First-principles data

amorphous In-Ga oxide (In:Ga = 1:2), O atom (bonded to 1 In and 2 Ga; 2.33 Å from the defect) at interstitial H (charge -1; as H on metal; nearest metals Ga at 1.7 Å, In at 1.9 Å, In at 2.4 Å, Ga at 2.9 Å and Ga at 3.4 Å); LAK on r2SCAN geometries (remark: such values missed their lab check; a learned potential made the glass; usually not the lowest form at this charge); electric quadrupole coupling constant C_Q of the O-17 nucleus 4.98 MHz
amorphous 1:2:1 indium-gallium-zinc oxide, O atom (bonded to 2 Ga and 1 Zn; 2.45 Å from the defect) at an O vacancy holding two H (charge 0; as two H on metals; the missing O was bonded to 2 Ga and 1 Zn; nearest metals Zn at 1.7 Å, Ga at 1.9 Å, Ga at 2.1 Å, Ga at 3.1 Å and Zn at 3.3 Å); LAK on r2SCAN geometries (remark: such values missed their lab check; a learned potential made the glass); electric quadrupole coupling constant C_Q of the O-17 nucleus -4.56 MHz
amorphous 5:1:3 indium-gallium-zinc oxide, O atom (bonded to 1 In, 1 Ga and 1 Zn; 3.56 Å from the defect) at an O vacancy (charge +2; the missing O was bonded to 2 In and 1 Ga; nearest metals In at 1.4 Å, In at 2.5 Å, Zn at 2.9 Å, Ga at 3.0 Å and Zn at 3.3 Å); LAK on r2SCAN geometries (remark: such values missed their lab check; a learned potential made the glass; includes a lasting rearrangement of the glass); electric quadrupole coupling constant C_Q of the O-17 nucleus 4.67 MHz
amorphous 2:3:1 indium-gallium-zinc oxide, O atom (bonded to 2 In and 1 Ga; 2.55 Å from the defect) at an O vacancy (charge +2; the missing O was bonded to 2 In, 1 Ga and 1 Zn; nearest metals In at 2.3 Å, Zn at 2.3 Å, In at 2.9 Å, Ga at 2.9 Å and Ga at 3.4 Å); r²SCAN (remark: such values missed their lab check; a learned potential made the glass); electric quadrupole coupling constant C_Q of the O-17 nucleus -3.03 MHz; η (EFG) 0.62
amorphous In-Ga-Zn oxide (In:Ga:Zn = 1:3:2), O atom (bonded to 1 In and 2 Ga at 1.85 to 2.34 Å), defect-free, quenched sample 6; LAK on r2SCAN geometries (remark: such values missed their lab check; a learned potential made the glass); electric quadrupole coupling constant C_Q of the O-17 nucleus 4.78 MHz
a-InGaO (In:Ga = 1:5), O atom (bonded to 3 Ga; to 1 In and 3 Ga without the defect; 2.37 Å from the defect) at an O vacancy (charge +2; the missing O was bonded to 1 In and 2 Ga; nearest metals Ga at 1.7 Å, Ga at 2.3 Å, In at 2.5 Å, Ga at 3.0 Å and Ga at 3.2 Å); r²SCAN (remark: such values missed their lab check; a learned potential made the glass); electric quadrupole coupling constant C_Q of the O-17 nucleus 5.64 MHz; η (EFG) 0.37
amorphous 3:1:2 indium-gallium-zinc oxide, O atom (bonded to 2 In, 1 Ga and 1 Zn; to 3 In and 1 Ga without the defect; 2.16 Å from the defect) at an O vacancy with one H 3.6 Å away (charge -1; as H on metal; the missing O was bonded to 3 In and 1 Ga; the metals nearest to the vacant site are Zn at 1.5 Å, Ga at 1.6 Å, In at 2.5 Å, Zn at 2.8 Å and Zn at 3.5 Å); HSE06 on r2SCAN geometries (remark: such values missed their lab check; a learned potential made the glass; it may ionize in a larger cell; metals trap two of the electrons, and in HSE06 such forms are almost never as stable as charge +1); electric quadrupole coupling constant C_Q of the O-17 nucleus 3.67 MHz
a-InGaO (In:Ga = 3:1), O atom (bonded to 4 In; 2.67 Å from the defect) (the lower in coupling of 2 such) at an O vacancy holding two H (charge 0; as two H on metals; the missing O was bonded to 3 In and 1 Ga; nearest metals In at 2.1 Å, Ga at 2.2 Å, In at 2.3 Å, In at 2.4 Å and In at 3.3 Å); HSE06 on r2SCAN geometries (remark: such values missed their lab check; a learned potential made the glass); electric quadrupole coupling constant C_Q of the O-17 nucleus 2.26 MHz
amorphous 3:2:1 indium-gallium-zinc oxide, O atom (bonded to 3 In and 1 Ga; 3.02 Å from the defect) at an O vacancy with one H 2.0 Å away (charge -1; as H on metal; the missing O was bonded to 3 In and 1 Ga; the metals nearest to the vacant site are Ga at 1.8 Å, In at 1.8 Å, In at 2.2 Å, In at 2.4 Å and Ga at 3.8 Å); LAK on r2SCAN geometries (remark: such values missed their lab check; a learned potential made the glass; it may ionize in a larger cell; metals trap two of the electrons, and in HSE06 such forms are almost never as stable as charge +1); electric quadrupole coupling constant C_Q of the O-17 nucleus 2.92 MHz
amorphous 1:3:6 indium-gallium-zinc oxide, O atom (bonded to 1 Ga and 3 Zn; 3.58 Å from the defect) at interstitial H (charge +1; as a hydroxyl; nearest metals Zn at 2.5 Å, Ga at 2.7 Å, In at 2.8 Å, Zn at 3.0 Å and Zn at 3.1 Å); r²SCAN (remark: such values missed their lab check; a learned potential made the glass; the sign means little, as η is near 1); electric quadrupole coupling constant C_Q of the O-17 nucleus -2.79 MHz; η (EFG) 0.97
a-GaZnO (Ga:Zn = 1:2), O atom (bonded to 1 Ga and 3 Zn; 3.21 Å from the defect) at interstitial H (charge +1; as a hydroxyl; nearest metals Zn at 2.2 Å, Ga at 2.5 Å, Zn at 2.5 Å, Zn at 2.9 Å and Ga at 3.0 Å); HSE06 on r2SCAN geometries (remark: such values missed their lab check; a learned potential made the glass); electric quadrupole coupling constant C_Q of the O-17 nucleus -3.55 MHz
amorphous 1:1:2 indium-gallium-zinc oxide, O atom (bonded to 4 Zn; 3.94 Å from the defect) at interstitial H (charge +1; as a hydroxyl; nearest metals Zn at 2.4 Å, In at 2.6 Å, In at 2.7 Å, Zn at 2.9 Å and Zn at 3.0 Å); LAK on r2SCAN geometries (remark: such values missed their lab check; a learned potential made the glass); electric quadrupole coupling constant C_Q of the O-17 nucleus 3.24 MHz
a-GaZnO (Ga:Zn = 2:1), O atom (bonded to 2 Ga and 1 Zn; 3.01 Å from the defect) at interstitial H (charge -1; as H on metal; nearest metals Ga at 1.6 Å, Ga at 2.5 Å, Zn at 2.6 Å, Ga at 2.9 Å and Ga at 3.1 Å); HSE06 on r2SCAN geometries (remark: such values missed their lab check; a learned potential made the glass; usually not the lowest form at this charge); electric quadrupole coupling constant C_Q of the O-17 nucleus 5.47 MHz
a-InZnO (In:Zn = 5:1), O atom (bonded to 3 In and 1 Zn at 2.12 to 2.35 Å), quenched sample no. 3, free of defects; r2SCAN with semicore states (remark: such values missed their lab check; a learned potential made the glass); electric quadrupole coupling constant C_Q of the O-17 nucleus 2.91 MHz
a-InGaO (In:Ga = 2:1), O atom (bonded to 3 In; 2.75 Å from the defect) at interstitial H (charge -1; as a hydroxyl; nearest metals Ga at 2.5 Å, In at 2.6 Å, In at 2.7 Å, Ga at 2.8 Å and In at 3.5 Å); HSE06 on r2SCAN geometries (remark: such values missed their lab check; a learned potential made the glass; it may ionize in a larger cell; metals trap two of the electrons, and in HSE06 such forms are almost never as stable as charge +1); electric quadrupole coupling constant C_Q of the O-17 nucleus 4.43 MHz
amorphous In-Ga-Zn oxide (In:Ga:Zn = 2:1:1), O atom (bonded to 3 In and 1 Ga; 2.48 Å from the defect) at an O vacancy holding one H (charge -1; as H on metal; the missing O was bonded to 3 In and 1 Zn; nearest metals Zn at 1.7 Å, In at 1.9 Å, In at 2.0 Å, In at 2.4 Å and Ga at 3.7 Å); HSE06 on r2SCAN geometries (remark: such values missed their lab check; a learned potential made the glass; it may ionize in a larger cell; metals trap two of the electrons, and in HSE06 such forms are almost never as stable as charge +1); electric quadrupole coupling constant C_Q of the O-17 nucleus -2.20 MHz